Formula, Symmetry, Method, Remark, Highest phonon wavenumber at q = 0 (without LO–TO splitting) [cm-1]
GaSBr, Pmn21, MACE-MPA-0+D3(BJ) (machine-learned potential), without LO-TO splitting, 347
ScAuIn, P63/mmc, PET-OMat-S (machine-learned potential), without LO-TO splitting, 205
Ba4TeI4, "C2/m, No. 12", MACE-MPA-0 (machine-learned potential), without LO-TO splitting, 112
Zr4ZnGaC2, "P-6m2, No. 187", PBEsol, without LO-TO splitting, 574
Ba9Ga4, "I4/m, No. 87", MACE-MPA-0 (machine-learned potential), without LO-TO splitting, 93
NbVB, I4/mmm, rVV10+SOC, without LO-TO splitting, 536
TiZn6, "R-3m, No. 166", PBEsol, without LO-TO splitting, 262
Sc6Se2S3, "C2/m, No. 12", PBEsol, without LO-TO splitting, 366
Ca2Pd6Sn, "P-3m1, No. 164", PET-MAD-S 1.6 (machine-learned potential), without LO-TO splitting, 239
Ga2Ge2O7, C2/m, SevenNet-0 (machine-learned potential), without LO-TO splitting, 1006
LaPdZnGe2, "I-4m2, No. 119", PBEsol, without LO-TO splitting, 239
Ga2Al2PSb3, Cm, PBEsol, without LO-TO splitting, 358
VMo4Ge3, I4/mcm, PBEsol, without LO-TO splitting, 351
Ag4Sn, I4/m, PET-MAD-S 1.6 (machine-learned potential), without LO-TO splitting, 130
SnHg3Se4, "Pmn21, No. 31", SevenNet-0 (machine-learned potential), without LO-TO splitting, 143
Sr2BiF2, "I4/mmm, No. 139", PBEsol, without LO-TO splitting, 301
YRhAu2, "I4/mmm, No. 139", PET-OMat-S (machine-learned potential), without LO-TO splitting, 177
Ni2B, Pnma, PBEsol, without LO-TO splitting, 591
Sc5Se4S, "I4/m, No. 87", PET-MAD-S 1.6 (machine-learned potential), without LO-TO splitting, 328
LaNi2BiAs, "P4/nmm, No. 129", SevenNet-l3i5 (machine-learned potential), without LO-TO splitting, 230
In5Cl3I2, "C2/m, No. 12", PET-OMat-S (machine-learned potential), without LO-TO splitting, 115
MnS6F2, "C2/m, No. 12", rVV10, not the ground state; without LO-TO splitting, 456
In2PbF4, "I4/mmm, No. 139", rVV10, without LO-TO splitting, 317
Ba4Mg3Ag, "P4/mmm, No. 123", PBEsol, without LO-TO splitting, 160